Simulation summary

crystal	symmetry	method	result
BiZrTaO6	P-31c	r²SCAN shifted to the HSE06 gap	static refractive index n(0) 2.22; ε_inf 4.95; real part of the complex refractive index at 589 nm 2.30; static electronic birefringence 0.071; Δn(589 nm) 0.068; V-number 23
YMn2Si3	Cmcm	r2SCAN meta-GGA	net spin moment 0.00 μB/atom
C22H23ClN2O3	P1	r²SCAN+rVV10	EFG Vzz (Cl) 39.7 ×10²¹ V/m²; ηQ(Cl) 0.06; modulus of the chlorine nuclear quadrupole coupling e²Qq/h 78.5 MHz; frequency of the uppermost Cl NQR line 39.3 MHz
ScCu3	Pm-3n	r2SCAN meta-GGA	formation energy per atom -0.19 eV/atom
InSn4Bi	C2/m	r2SCAN meta-GGA	hyperbolic spectral bandwidth Δ(ħω) 0.00 eV; average interband ε₂ between 800 and 2500 nm 48
Ca2Pd6As3	P-62m	r2SCAN meta-GGA	unscreened Drude plasma frequency ħω_p 2.89 eV; minimum unscreened plasma energy over polarizations 2.63 eV; lowest plasmon energy 11.38 eV; solar absorptivity of the opaque material 45 %; VLT (10 nm film) 25 %; hyperbolic spectral bandwidth Δ(ħω) 0.00 eV
La3Mg	C2/m	r2SCAN meta-GGA	L* 88; CIE 1976 a* coordinate -2; yellowness (b*) 2; C* (CIELAB color) 2
Sc3S4	C2/m	r2SCAN meta-GGA	Fermi-level density of states 0.30 per eV per atom
MgCd2Se2S	Cmc21	GW (G0W0 from r²SCAN)	theoretical lowest direct bandgap 2.90 eV; quasiparticle renormalization factor Z at the VBM 0.78; renormalisation factor Z at the conduction-band minimum 0.81; theoretical band gap in the presence of spin-orbit coupling 2.82 eV; theoretical smallest same-k valence-to-conduction gap with SOC 2.82 eV
Pt8CuGa2	C2/m	r2SCAN meta-GGA	intraband plasma frequency 3.67 eV; Fermi-surface rms average of vF 3.10 ×10⁵ m/s; product of resistivity and mean free path 14.1 ×10⁻¹⁶ Ω m²; ωp,min 3.54 eV; largest principal plasma frequency 3.84 eV; resistivity × MFP along the best axis 12.5 ×10⁻¹⁶ Ω m²
LaMgPd5P2	P4/mmm	r2SCAN meta-GGA	hyperbolic spectral bandwidth Δ(ħω) 0.00 eV; average interband ε₂ between 800 and 2500 nm 35
NaZnInCl6	P-31c	r²SCAN+rVV10	volume per atom 23.6 Å3/atom